Calculated properties

At the rev-vdW-DF2 level, adsorbed CH3CHCH2 on the Mo–Si-terminated t-MoSi2(110) surface (t = tetragonal) shows a change in zero-point energy upon adsorption of -0.01 eV, a net Bader charge of the adsorbate of -1.29 e, a ΔΦ upon adsorption (1 adsorbate per 1.25 nm²) of -0.34 eV and a highest harmonic vibrational frequency of the adsorbate of 2985 cm^-1.
At the rev-vdW-DF2 level, CH3CH(CH3)NCH2/NiSi(010) (Ni/Si-terminated, axis convention b < a < c) shows a change in zero-point energy upon adsorption of 0.06 eV, a net Bader charge of the adsorbate of -1.26 e, a ΔΦ upon adsorption (1 adsorbate per 1.16 nm²) of -0.66 eV and a highest harmonic vibrational frequency of the adsorbate of 3016 cm^-1.
At the rev-vdW-DF2 level, Ir(C2H4)2Cp adsorbed on Ir(211) (remark: some starts fell apart, so it may be short-lived) shows a change in zero-point energy upon adsorption of -0.11 eV, a net Bader charge of the adsorbate of -0.16 e, a ΔΦ upon adsorption (1 adsorbate per 1.82 nm²) of -0.85 eV and a highest harmonic vibrational frequency of the adsorbate of 3098 cm^-1.
At the rev-vdW-DF2 level, the AlH3 adsorbate on the Al/Sc-terminated Al3Sc(111) facet (remark: some starts fell apart, so it may be short-lived) shows a change in zero-point energy upon adsorption of 0.05 eV, a net Bader charge of the adsorbate of -0.93 e, a ΔΦ upon adsorption (1 adsorbate per 1.16 nm²) of 0.04 eV and a highest harmonic vibrational frequency of the adsorbate of 1897 cm^-1.
At the rev-vdW-DF2 level, SiHF3 adsorbed on the W(110) surface (remark: some starts fell apart, so it may be short-lived) shows a change in zero-point energy upon adsorption of 0.01 eV, a net Bader charge of the adsorbate of -0.08 e, a ΔΦ upon adsorption (1 adsorbate per 1.14 nm²) of -0.05 eV and a highest harmonic vibrational frequency of the adsorbate of 2288 cm^-1.
According to rev-vdW-DF2, the CH3C(NH)NH2 adsorbate on the Al/Co-terminated CoAl(110) facet has a change in zero-point energy upon adsorption of 0.07 eV, a net Bader charge of the adsorbate of -0.65 e, a ΔΦ upon adsorption (1 adsorbate per 0.91 nm²) of -1.27 eV and a highest harmonic vibrational frequency of the adsorbate of 3365 cm^-1.
At the rev-vdW-DF2 level, SiHCl3 adsorbed on the Mo(321) surface (remark: some starts fell apart, so it may be short-lived) shows a change in zero-point energy upon adsorption of -0.02 eV, a net Bader charge of the adsorbate of -0.19 e, a ΔΦ upon adsorption (1 adsorbate per 1.11 nm²) of -0.35 eV and a highest harmonic vibrational frequency of the adsorbate of 1987 cm^-1.
According to rev-vdW-DF2, WI4 surface species on an WSi2(112) slab (tetragonal, Si-terminated) (remark: the surface itself rearranges; some starts fell apart, so it may be short-lived) has a change in zero-point energy upon adsorption of 0.01 eV, a net Bader charge of the adsorbate of -0.80 e, a ΔΦ upon adsorption (1 adsorbate per 1.24 nm²) of 0.12 eV and a highest harmonic vibrational frequency of the adsorbate of 166 cm^-1.
At the rev-vdW-DF2 level, HF on Si-terminated C54-TiSi2(111) shows a change in zero-point energy upon adsorption of 0.03 eV, a net Bader charge of the adsorbate of -0.09 e, a ΔΦ upon adsorption (1 adsorbate per 1.36 nm²) of 0.35 eV and a highest harmonic vibrational frequency of the adsorbate of 3567 cm^-1.
According to rev-vdW-DF2, adsorbed HCl on Al-terminated RuAl(100) has a change in zero-point energy upon adsorption of 0.01 eV, a net Bader charge of the adsorbate of -0.19 e, a ΔΦ upon adsorption (1 adsorbate per 1.07 nm²) of 0.43 eV and a highest harmonic vibrational frequency of the adsorbate of 2054 cm^-1.
According to rev-vdW-DF2, adsorbed AlBrCl2 on Al-terminated Al3Ta(110) has a change in zero-point energy upon adsorption of 0.01 eV, a net Bader charge of the adsorbate of -1.01 e, a ΔΦ upon adsorption (1 adsorbate per 1.4 nm²) of 0.54 eV and a highest harmonic vibrational frequency of the adsorbate of 363 cm^-1.
According to rev-vdW-DF2, Co(EtCp)2 adsorbed on Co(0001) has a change in zero-point energy upon adsorption of -0.01 eV, a net Bader charge of the adsorbate of 0.06 e, a ΔΦ upon adsorption (1 adsorbate per 1.33 nm²) of -1.70 eV and a highest harmonic vibrational frequency of the adsorbate of 3149 cm^-1.
According to rev-vdW-DF2, the SiH3CH3 adsorbate on the Co/Si-terminated CoSi(100) facet has a change in zero-point energy upon adsorption of -0.01 eV, a net Bader charge of the adsorbate of -0.14 e, a ΔΦ upon adsorption (1 adsorbate per 1.17 nm²) of -0.39 eV and a highest harmonic vibrational frequency of the adsorbate of 3027 cm^-1.
At the rev-vdW-DF2 level, the CH3CH2CH2CH3 adsorbate on the Al/Ni-terminated NiAl(110) facet shows a change in zero-point energy upon adsorption of 0 eV, a net Bader charge of the adsorbate of -0.07 e, a ΔΦ upon adsorption (1 adsorbate per 0.94 nm²) of -0.18 eV and a highest harmonic vibrational frequency of the adsorbate of 2997 cm^-1.
At the rev-vdW-DF2 level, NCCHO adsorbed on the Cu(111) surface shows a change in zero-point energy upon adsorption of 0 eV, a net Bader charge of the adsorbate of -0.69 e, a ΔΦ upon adsorption (1 adsorbate per 0.9 nm²) of -0.35 eV and a highest harmonic vibrational frequency of the adsorbate of 2911 cm^-1.
At the rev-vdW-DF2 level, Al(CH3CH(CH2)CH3)2(CH2CHCH2) adsorbed on Al/Rh-terminated RhAl(110) (remark: a bond is so stretched that an adsorbate may be little more than its pieces) shows a change in zero-point energy upon adsorption of 0 eV, a net Bader charge of the adsorbate of 0.23 e, a ΔΦ upon adsorption (1 adsorbate per 1.77 nm²) of -0.35 eV and a highest harmonic vibrational frequency of the adsorbate of 3098 cm^-1.
According to rev-vdW-DF2, C2H4 adsorbed on δ-Ni2Si(100) (b < a < c setting) with Ni termination has a change in zero-point energy upon adsorption of 0.06 eV, a net Bader charge of the adsorbate of -0.08 e, a ΔΦ upon adsorption (1 adsorbate per 1.05 nm²) of -0.32 eV and a highest harmonic vibrational frequency of the adsorbate of 3130 cm^-1.
According to rev-vdW-DF2, adsorbed SiI2 on Si-terminated CoSi2(111) has a change in zero-point energy upon adsorption of 0.04 eV, a net Bader charge of the adsorbate of 0.01 e, a ΔΦ upon adsorption (1 adsorbate per 1.12 nm²) of -0.09 eV and a highest harmonic vibrational frequency of the adsorbate of 404 cm^-1.
At the rev-vdW-DF2 level, Ru/Si-terminated CsCl-structured RuSi(110) with adsorbed cyclo[C(CH2CH3)CH2CH2CH2CH] shows a change in zero-point energy upon adsorption of 0 eV, a net Bader charge of the adsorbate of -0.10 e, a ΔΦ upon adsorption (1 adsorbate per 0.97 nm²) of -1.02 eV and a highest harmonic vibrational frequency of the adsorbate of 3037 cm^-1.
At the rev-vdW-DF2 level, adsorbed TaI3 on Si-terminated TaSi2(10-12) (remark: the surface itself rearranges) shows a change in zero-point energy upon adsorption of 0.02 eV, a net Bader charge of the adsorbate of -0.13 e, a ΔΦ upon adsorption (1 adsorbate per 1.53 nm²) of 0.03 eV and a highest harmonic vibrational frequency of the adsorbate of 175 cm^-1.
At the rev-vdW-DF2 level, PF3 adsorbed on the Ru(0001) surface shows a change in zero-point energy upon adsorption of 0.05 eV, a net Bader charge of the adsorbate of -0.08 e, a ΔΦ upon adsorption (1 adsorbate per 1.02 nm²) of 0.17 eV and a highest harmonic vibrational frequency of the adsorbate of 802 cm^-1.
At the rev-vdW-DF2 level, atomic Cl on Rh(111) shows a change in zero-point energy upon adsorption of 0.03 eV, a net Bader charge of the adsorbate of -0.36 e, a ΔΦ upon adsorption (1 adsorbate per 1.01 nm²) of -0.06 eV and a highest harmonic vibrational frequency of the adsorbate of 232 cm^-1.
According to rev-vdW-DF2, SiH3I adsorbed on Si-terminated TiSi(210) (axes b < c < a) has a change in zero-point energy upon adsorption of 0 eV, a net Bader charge of the adsorbate of -0.68 e, a ΔΦ upon adsorption (1 adsorbate per 0.97 nm²) of 0.16 eV and a highest harmonic vibrational frequency of the adsorbate of 2147 cm^-1.
According to rev-vdW-DF2, AlI3 adsorbed on the Al-terminated θ-CuAl2(001) surface (remark: some starts fell apart, so it may be short-lived) has a change in zero-point energy upon adsorption of 0.01 eV, a net Bader charge of the adsorbate of -1.12 e, a ΔΦ upon adsorption (1 adsorbate per 1.46 nm²) of 0.61 eV and a highest harmonic vibrational frequency of the adsorbate of 355 cm^-1.
According to rev-vdW-DF2, Br adatom on Si-terminated NbSi2(10-12) has a change in zero-point energy upon adsorption of 0.02 eV, a net Bader charge of the adsorbate of -0.58 e, a ΔΦ upon adsorption (1 adsorbate per 1.53 nm²) of -0.10 eV and a highest harmonic vibrational frequency of the adsorbate of 165 cm^-1.
According to rev-vdW-DF2, HI on Al-terminated γ-TiAl(110) has a change in zero-point energy upon adsorption of 0.02 eV, a net Bader charge of the adsorbate of -0.08 e, a ΔΦ upon adsorption (1 adsorbate per 1.37 nm²) of -0.12 eV and a highest harmonic vibrational frequency of the adsorbate of 2034 cm^-1.
According to rev-vdW-DF2, adsorbed CH3OH on Si-terminated Mo5Si3(110) has a change in zero-point energy upon adsorption of 0.06 eV, a net Bader charge of the adsorbate of 0.00 e, a ΔΦ upon adsorption (1 adsorbate per 1.01 nm²) of -0.89 eV and a highest harmonic vibrational frequency of the adsorbate of 3441 cm^-1.
According to rev-vdW-DF2, SiI3N(C(CH3)(NCH3))(CH3) adsorbed on Si-terminated NiSi2(111) (remark: a lower, chelated state may have been missed) has a change in zero-point energy upon adsorption of 0.03 eV, a net Bader charge of the adsorbate of -0.19 e, a ΔΦ upon adsorption (1 adsorbate per 1.54 nm²) of -0.87 eV and a highest harmonic vibrational frequency of the adsorbate of 3050 cm^-1.